Simulation summary

When interstitial molecular O2 in amorphous indium gallium oxide (In:Ga = 1:1) (void-adjacent site where it sits as triplet O2 in charge state 0, neither O bonded to a metal) is calculated with HISS (remark: a learned potential made the glass; not checked against measurements, and a related check on crystals missed; one site in one model), the effective correlation energy U is -0.37 eV. When an interstitial O2 molecule in amorphous In-Ga-Zn oxide (In:Ga:Zn = 4:1:1) (at a site beside a void where it rests at charge 0 as a triplet O2 molecule, with O bonded to no metal, and O bonded to no metal) is calculated with r²SCAN (remark: a learned potential made the glass; not checked against measurements, and a related check on crystals missed; one site in one model; in a larger cell the conduction band may take its electrons), the effective correlation energy U is 0.68 eV. We ran HISS on hydrogen interstitial near the interface between monoclinic HfO2(001) and amorphous SiO2 (depth of 3.2 Å in amorphous SiO2 from interface 2, 1 O neighbor(s) in charge state +1, 1 Si neighbor(s) in charge state -1) (remark: one site in one model; its depth differs with its charge; the same calculation in HSE06 missed its lab check) and found that its effective correlation energy U (charge 0) is -2.46 eV. When a Si vacancy near the interface of HfO2 on Si(001) (1.7 Å into the Si from interface 1, the upper (001) face of Si against HfO2, at a site bonded to 4 Si) is calculated with r²SCAN (remark: one site in one model; includes a wider rearrangement of the stack; not converged with the cell's size; the same calculation in HSE06 missed its lab check), the effective correlation energy U (charge +1) is 0.82 eV and the effective correlation energy U (charge 0) is -0.33 eV. We ran r2SCAN+rVV10 on an O vacancy near the interface of amorphous HfO2 on monolayer WSe2 (interface 2, depth 4.2 Å into a-HfO2, 3 hafnium neighbors) (remark: one site in one model; a nearby site is lower; a lower state of another sort isn't counted; not converged with the cell's size; a lower structure may be missing; the same calculation in HSE06 missed its lab check) and found that its effective correlation energy U (charge +1) is -0.52 eV. We ran HSE06 on O vacancy in the vicinity of the a-InGaZn4O7/a-HfO2 interface (4.0 Å from interface 1 in a-InGaZn4O7, coordinated by 1 In and 3 Zn) (remark: one site in one model; a nearby site is lower; a lower state of another sort isn't counted; not converged with the cell's size; a lower structure may be missing; this method missed its lab check) and found that its effective correlation energy U (charge +1) is -0.78 eV. We ran HISS on substitutional carbon on the silicon site in the vicinity of the polar-face 4H-SiC/SiO2 interface (0.8 Å into the 4H-SiC from interface 1, the Si face, (0001), of 4H-SiC against SiO2, at a site bonded to 3 C + 1 O) (remark: one site in one model; includes a wider rearrangement of the stack; its depth differs with its charge; the same calculation in HSE06 missed its lab check) and found that its effective correlation energy U (charge +1) is -0.43 eV and its effective correlation energy U (charge 0) is 2.79 eV. When interstitial molecular O2 in amorphous indium gallium oxide (In:Ga = 2:1) (at a site beside a void where it rests at charge 0 as a triplet O2 molecule, with O bonded to Ga at 2.33 Å, and O bonded to In at 2.41 Å) is calculated with DD-PBE0 (remark: a learned potential made the glass; not checked against measurements, and a related check on crystals missed; one site in one model; includes a lasting rearrangement of the glass), the effective correlation energy U is 1.01 eV. We ran HISS on substitutional N at the O site in a-InGaZnO with In:Ga:Zn = 5:1:3 (where the host O had one 1.88 Å bond to Ga and three bonds to In of 2.16, 2.18 and 2.23 Å) (remark: a learned potential made the glass; not checked against measurements, and a related check on crystals missed; a single hole may be bound too weakly; one site in one model) and found that its effective correlation energy U is 0.00 eV. When a peroxide defect formed by hole self-trapping (charge state +2) in amorphous In-Ga-Zn-O (In:Ga:Zn = 5:1:6) (within a few Å of an O atom contributing to the VBM, initially fourfold coordinated by Zn (1.96, 1.98, 2.00 Å) and In (2.15 Å)) is calculated with DD-PBE0 (remark: a learned potential made the glass; not checked against measurements, and a related check on crystals missed; a single hole may be bound too weakly; one site in one model; includes a lasting rearrangement of the glass; a lower form of another sort isn't counted), the effective correlation energy U is -1.24 eV. When O at an interstitial site in amorphous Ga-Zn oxide (Ga:Zn = 2:1 at. ratio) (at a site where it rests at charge 0 as a peroxide ion, with O bonded to Ga at 1.92 Å, Zn at 1.96 Å, and O bonded to Ga at 1.87 Å) is calculated with DD-PBE0 (remark: a learned potential made the glass; not checked against measurements, and a related check on crystals missed; a single hole may be bound too weakly; one site in one model; a lower form of another sort isn't counted), the effective correlation energy U is -0.56 eV. When O interstitial in amorphous In-Ga-Zn-O (In:Ga:Zn = 1:3:2) (peroxide-type site, coordination in charge state 0: O_a (Ga 1.92 Å, Zn 2.12 Å), O_b (Ga 1.89 Å, Zn 2.00 Å)) is calculated with DD-PBE0 (remark: a learned potential made the glass; not checked against measurements, and a related check on crystals missed; a single hole may be bound too weakly; one site in one model), the effective correlation energy U is -0.77 eV.